Task: estimate the r2SCAN result for Ag$_6$BaCa$_5$ (Cmmm).
Answer: mean Bader effective charge Q$_B$ of Ba 1.06 e, mean Bader effective charge Q$_B$ of Ca 1.34 e and mean Bader effective charge Q$_B$ of Ag -1.29 e

Q: What does r2SCAN give for Rb2KIrF6 (C2/m)?
A: The mean Bader effective charge Q$_B$ of Rb is 0.92 e, the mean Bader effective charge Q$_B$ of K is 0.89 e, the mean Bader effective charge Q$_B$ of Ir is 1.70 e and the mean Bader effective charge Q$_B$ of F is -0.74 e.

Task: estimate the r2SCAN result for F$_6$InNb (R-3m).
Answer: mean Bader effective charge Q$_B$ of In 1.01 e, mean Bader effective charge Q$_B$ of Nb 3.15 e and mean Bader effective charge Q$_B$ of F -0.69 e

Task: estimate the r2SCAN result for Ge$_2$SrZn$_2$ (I4/mmm).
Answer: mean Bader effective charge Q$_B$ of Sr 1.39 e, mean Bader effective charge Q$_B$ of Zn -0.14 e and mean Bader effective charge Q$_B$ of Ge -0.56 e

Task: estimate the r2SCAN result for triclinic neodymium orthoborate.
Answer: mean Bader effective charge Q$_B$ of Nd 2.30 e, mean Bader effective charge Q$_B$ of B 2.41 e and mean Bader effective charge Q$_B$ of O -1.57 e

Q: What does r2SCAN give for ClF$_6$Na$_2$ (P2$_1$/c)?
A: The mean Bader effective charge Q$_B$ of Na is 0.91 e, the mean Bader effective charge Q$_B$ of Cl is 1.48 e and the mean Bader effective charge Q$_B$ of F is -0.55 e.

Q: What does r2SCAN give for Al$_3$Ga$_2$Sr$_3$ (P6$_3$/mmc)?
A: The mean Bader effective charge Q$_B$ of Sr is 1.26 e, the mean Bader effective charge Q$_B$ of Ga is -1.79 e and the mean Bader effective charge Q$_B$ of Al is -0.07 e.

Q: What does r2SCAN give for La$_2$Pd$_2$Sn (P4/mbm)?
A: The mean Bader effective charge Q$_B$ of La is 1.46 e, the mean Bader effective charge Q$_B$ of Pd is -1.11 e and the mean Bader effective charge Q$_B$ of Sn is -0.71 e.

Q: What does r2SCAN give for AgCaO$_8$Se$_2$ (C2/m)?
A: The mean Bader effective charge Q$_B$ of Ag is 1.17 e, the mean Bader effective charge Q$_B$ of Ca is 1.69 e, the mean Bader effective charge Q$_B$ of Se is 2.98 e and the mean Bader effective charge Q$_B$ of O is -1.10 e.

Q: What does r2SCAN give for Ga$_9$La$_2$Pd$_3$ (C2/c)?
A: The mean Bader effective charge Q$_B$ of La is 1.37 e, the mean Bader effective charge Q$_B$ of Pd is -0.87 e and the mean Bader effective charge Q$_B$ of Ga is -0.01 e.

Q: What does r2SCAN give for AlIrMnRh (F-43m)?
A: The mean Bader effective charge Q$_B$ of Mn is 0.93 e, the mean Bader effective charge Q$_B$ of Rh is -1.11 e, the mean Bader effective charge Q$_B$ of Ir is -1.92 e and the mean Bader effective charge Q$_B$ of Al is 2.10 e.

Q: What does r2SCAN+U+rVV10 give for HgMnCl4 (R-3m)?
A: The mean Bader effective charge Q$_B$ of Hg is 0.94 e, the mean Bader effective charge Q$_B$ of Mn is 1.46 e and the mean Bader effective charge Q$_B$ of Cl is -0.60 e.

Q: What does r2SCAN give for Ga$_2$Ti (I4$_1$/amd)?
A: The mean Bader effective charge Q$_B$ of Ti is 1.15 e and the mean Bader effective charge Q$_B$ of Ga is -0.57 e.

Q: What does r2SCAN give for Ac$_3$Ga$_6$O$_{14}$ (P321)?
A: The mean Bader effective charge Q$_B$ of Ga is 1.93 e, the mean Bader effective charge Q$_B$ of Ac is 2.36 e and the mean Bader effective charge Q$_B$ of O is -1.33 e.

Task: estimate the r2SCAN result for IrLaNSi (P4/nmm).
Answer: mean Bader effective charge Q$_B$ of La 1.81 e, mean Bader effective charge Q$_B$ of Ir -1.68 e, mean Bader effective charge Q$_B$ of Si 1.93 e and mean Bader effective charge Q$_B$ of N -2.06 e

Task: estimate the r2SCAN result for N$_2$Sc$_7$Sn$_3$ (I4/mmm).
Answer: mean Bader effective charge Q$_B$ of Sc 1.49 e, mean Bader effective charge Q$_B$ of Sn -2.12 e and mean Bader effective charge Q$_B$ of N -2.05 e

Task: estimate the r2SCAN+rVV10 result for Cl$_8$In$_6$Pb (R-3).
Answer: mean Bader effective charge Q$_B$ of Pb 1.30 e, mean Bader effective charge Q$_B$ of In 0.76 e and mean Bader effective charge Q$_B$ of Cl -0.73 e

Q: What does r2SCAN give for AlTi$_6$Zn (P4/mmm)?
A: The mean Bader effective charge Q$_B$ of Ti is 0.49 e, the mean Bader effective charge Q$_B$ of Zn is -1.56 e and the mean Bader effective charge Q$_B$ of Al is -1.39 e.

Q: What does r2SCAN give for CuFeSc$_4$ (P4/mmm)?
A: The mean Bader effective charge Q$_B$ of Sc is 1.10 e, the mean Bader effective charge Q$_B$ of Fe is -2.17 e and the mean Bader effective charge Q$_B$ of Cu is -2.23 e.

Task: estimate the r2SCAN+rVV10 result for Cs$_3$Te$_8$ThY$_3$ (R-3m).
Answer: mean Bader effective charge Q$_B$ of Cs 0.78 e, mean Bader effective charge Q$_B$ of Y 1.88 e, mean Bader effective charge Q$_B$ of Th 2.07 e and mean Bader effective charge Q$_B$ of Te -1.25 e

Q: What does r2SCAN give for Li3ScCd4 (P4/mmm)?
A: The mean Bader effective charge Q$_B$ of Li is 0.85 e, the mean Bader effective charge Q$_B$ of Sc is 1.34 e and the mean Bader effective charge Q$_B$ of Cd is -0.97 e.

Q: What does r2SCAN give for AlPd$_6$Sc$_2$ (R-3m)?
A: The mean Bader effective charge Q$_B$ of Sc is 1.71 e, the mean Bader effective charge Q$_B$ of Pd is -0.91 e and the mean Bader effective charge Q$_B$ of Al is 2.02 e.

Task: estimate the r2SCAN result for AuGa$_2$LaPd (P4/nmm).
Answer: mean Bader effective charge Q$_B$ of La 1.64 e, mean Bader effective charge Q$_B$ of Pd -0.81 e, mean Bader effective charge Q$_B$ of Au -1.36 e and mean Bader effective charge Q$_B$ of Ga 0.26 e

Task: estimate the r2SCAN+rVV10 result for Na$_2$PaS$_4$Sr (I-4m2).
Answer: mean Bader effective charge Q$_B$ of Na 0.86 e, mean Bader effective charge Q$_B$ of Sr 1.50 e, mean Bader effective charge Q$_B$ of Pa 2.24 e and mean Bader effective charge Q$_B$ of S -1.37 e

Task: estimate the r2SCAN result for GaS$_5$Y$_7$ (Cmcm).
Answer: mean Bader effective charge Q$_B$ of Y 1.58 e, mean Bader effective charge Q$_B$ of Ga -2.30 e and mean Bader effective charge Q$_B$ of S -1.72 e

Task: estimate the r2SCAN+rVV10 result for ZnTe (P6422).
Answer: mean Bader effective charge Q$_B$ of Zn 0.60 e and mean Bader effective charge Q$_B$ of Te -0.60 e

Task: estimate the r2SCAN result for Ca$_3$CuPd$_2$ (Pnma).
Answer: mean Bader effective charge Q$_B$ of Ca 1.33 e, mean Bader effective charge Q$_B$ of Pd -1.67 e and mean Bader effective charge Q$_B$ of Cu -0.63 e

Task: estimate the r2SCAN result for H$_2$IN$_3$Sr$_6$ (P-3m1).
Answer: mean Bader effective charge Q$_B$ of Sr 1.41 e, mean Bader effective charge Q$_B$ of N -2.00 e, mean Bader effective charge Q$_B$ of H -0.81 e and mean Bader effective charge Q$_B$ of I -0.81 e

Task: estimate the r2SCAN result for Ge$_5$Ti$_4$W$_2$ (Ibam).
Answer: mean Bader effective charge Q$_B$ of Ti 1.25 e, mean Bader effective charge Q$_B$ of W 0.15 e and mean Bader effective charge Q$_B$ of Ge -1.06 e

Task: estimate the r2SCAN result for Al$_6$Pd$_5$ (Immm).
Answer: mean Bader effective charge Q$_B$ of Pd -2.10 e and mean Bader effective charge Q$_B$ of Al 1.75 e

Task: estimate the r2SCAN result for AlCaGaS$_4$ (Cmcm).
Answer: mean Bader effective charge Q$_B$ of Ca 1.54 e, mean Bader effective charge Q$_B$ of Ga 1.36 e, mean Bader effective charge Q$_B$ of Al 2.35 e and mean Bader effective charge Q$_B$ of S -1.31 e

Q: What does r2SCAN give for Sc6GeS5 (C2/m)?
A: The mean Bader effective charge Q$_B$ of Sc is 1.64 e, the mean Bader effective charge Q$_B$ of Ge is -1.94 e and the mean Bader effective charge Q$_B$ of S is -1.58 e.